Computed values

| crystal | functional | triplet excitation energy [eV] |
|---|---|---|
| strained hexagonal BN (ε = (+1, 0)%) with C impurities at (0,0), (1,-1) and (1,0) on the boron sublattice and at (0,-1), (1,-1) and (1,1) on the nitrogen sublattice | ΔSCF with r2SCAN | 1.24 |